Simulation summary

According to HSE06, Cs3CrF6 (space group Fm-3m) has a formation enthalpy of -3.00 eV atom⁻¹.
At the PBEsol level, Bi on the Si site (site 1 of 4) in Ge3Si (space group P3m1) (substituted fraction x = 1/12) (remark: doubtful) shows a net μ_spin per cell of 0.284 μB and a largest atomic spin magnetic moment of 0.023 μB.
According to BLYP, the La3Pd2CuAl3(10-10) surface (space group P-62m) (slab thickness = 6.3 Å) has a WF of 1.65 eV.
According to r2SCAN, a neutral interstitial C atom in Mo5RuAl2 (space group P-4m2) (calculated in a cell of 32 atoms) has a near-Fermi-level density of states (DOS, window half-width ≈ 0.4 eV) of 0.557 states/eV per atom.